Computed values

Task: estimate the r2SCAN result for SO3 (sulfur trioxide) in P21/c.
Answer: r2SCAN high-frequency relative permittivity 2.47

Q: What does r2SCAN give for AgZn2InS4 in I-4?
A: The r2SCAN high-frequency relative permittivity is 5.97.

Task: estimate the r2SCAN result for Zn3TeSe2 in Cc.
Answer: r2SCAN high-frequency relative permittivity 6.95

Task: estimate the r2SCAN result for La3BiO7 in Cmcm.
Answer: r2SCAN high-frequency relative permittivity 4.58